Calculations on S substituting for Al at the Σ3 (111)[1-10] symmetric tilt grain boundary in CsCl-type RhAl (one solute atom per 0.61 nm²) with PBEsol (remark: not checked against measurements) yield a minimum segregation energy over all sites, relative to a substitutional site in bulk RhAl (negative if bound) of -1.79 eV.